| compound | symmetry | method | lowest optical phonon frequency at Γ (imaginary shown as negative) [cm⁻¹] |
|---|---|---|---|
| La3AuGa2 | P4/mmm | PET-OMat-S (machine-learned potential) | 48.01 |